Simulation summary

We ran r2SCAN+D4 on AsPS₃ (space group C2) and found that its static k value is 8.0.

When CsKLi₁₂S₇ (space group P-6) (gap: G0W0) is calculated with the Bethe-Salpeter equation (on r2SCAN's bands), the E_b^BSE (lowest singlet exciton) is 0.473 eV, the E(first bright exciton) − E(S_1) is 25 meV, the energy difference ΔE between the first non-dark singlet state and the lowest singlet state is 0.000 meV, the total oscillator strength f_tot of the first bright exciton is 1.52 per nm³, the oscillator strength of the first bright exciton along its strongest polarization direction is 2.3 per nm³ and the singlet–triplet energy gap ΔE_ST is 66.9 meV.